When cubic SrTiO3 (space group Pm-3m) (+1.2% biaxial strain in the (111) plane) is calculated with PBEsol+U, the average electronic part of the relative permittivity is 5.830, the long-wavelength index of refraction (isotropic average) is 2.414 and the signed birefringence (nε − nω) is -0.015. Experimentally, unstrained SrTiO3 (Pm-3m) has an electronic permittivity of 6.1 (refractive index squared) and a refractive index of 2.409 (single crystal, at 589 nm). Experimentally, unstrained SrTiO3 (phase not stated) has a size of the birefringence of 0.001 (single crystal, 99% 18O-substituted, ferroelectric, approximate low-temperature maximum, zero field, rotating analyzer).
When 4H-GeC (space group P63mc) (-1.5% uniaxial strain along [0001]) is calculated with DFT-LDA, the average electronic part of the relative permittivity is 7.930, the long-wavelength index of refraction (isotropic average) is 2.816 and the signed birefringence (nε − nω) is 0.000.
When HfZrO2Se2 (space group No. 25) (pressurized to 10 GPa) is calculated with DFT-LDA (remark: doubtful), the average electronic part of the relative permittivity is 11.64 and the long-wavelength index of refraction (isotropic average) is 3.412.
When Pb2NbIrO6 (space group Fm-3m) is calculated with GGA-PBEsol (remark: doubtful), the average electronic part of the relative permittivity is 10.54 and the long-wavelength index of refraction (isotropic average) is 3.247.
We ran GGA-PBEsol on C3H9Br2ISe (space group No. 15) and found that its average electronic part of the relative permittivity is 3.287 and its long-wavelength index of refraction (isotropic average) is 1.813.
We ran GGA-PBEsol on MgHgCdS3 (space group No. 156) (remark: doubtful) and found that its average electronic part of the relative permittivity is 7.038 and its long-wavelength index of refraction (isotropic average) is 2.653.
We ran GGA-PBEsol on SrSbAsO6 (space group No. 163) and found that its average electronic part of the relative permittivity is 3.526, its strong-absorption edge at α = 10 × 10⁴ cm⁻¹ is 4.157 eV, its reflectance (589 nm) is 11.18 %, its n(589 nm) is 2.005, its extinction coefficient k at 589 nm is 0.000 and its n(193 nm) is 1.929.
When B7NAs6 (space group No. 119) is calculated with AK13 (remark: doubtful), the average electronic part of the relative permittivity is 8.974 and the long-wavelength index of refraction (isotropic average) is 2.996.
We ran AK13 on InYAl2N4 (space group No. 156) ((0001) biaxial strain, ε∥ = +3%, ε⊥ = 0) and found that its average electronic part of the relative permittivity is 5.364 and its long-wavelength index of refraction (isotropic average) is 2.316.
When MgAlInHfO6 (space group No. 146) is calculated with EV93, the average electronic part of the relative permittivity is 3.792, the long-wavelength index of refraction (isotropic average) is 1.947 and the signed birefringence (nε − nω) is -0.031.
We ran DFT-LDA on cubic Na3SbSe4 (remark: doubtful) and found that its average electronic part of the relative permittivity is 6.778 and its long-wavelength index of refraction (isotropic average) is 2.603.
We ran GGA-PBEsol on ordered AgCl0.5I0.5 (space group No. 156) (uniaxial [11-20] strain of +0.5%) (remark: doubtful) and found that its average electronic part of the relative permittivity is 4.980 and its long-wavelength index of refraction (isotropic average) is 2.232.
We ran GGA-PBEsol on Hg2SiSe4 (space group No. 121) (remark: doubtful) and found that its average electronic part of the relative permittivity is 9.391 and its long-wavelength index of refraction (isotropic average) is 3.064.
We ran GGA-PBEsol on Ba2AgSbO6 (space group I4/m) (remark: doubtful) and found that its average electronic part of the relative permittivity is 8.279 and its long-wavelength index of refraction (isotropic average) is 2.877.
When tetragonal MgF2 ((110) biaxial strain, ε∥ = +3%, ε⊥ = 0) is calculated with r2SCAN+D3(BJ)-ATM, the average electronic part of the relative permittivity is 1.940 and the long-wavelength index of refraction (isotropic average) is 1.393. When unstrained MgF2 (rutile, P42/mnm) is measured, the electronic permittivity is 1.9. When unstrained MgF2 (tetragonal, P42/mnm) is measured, the refractive index is 1.38 (anisotropic).
When Na4Cu2PSb (space group No. 38) is calculated with GGA-PBEsol (remark: doubtful), the average electronic part of the relative permittivity is 11.57 and the long-wavelength index of refraction (isotropic average) is 3.402.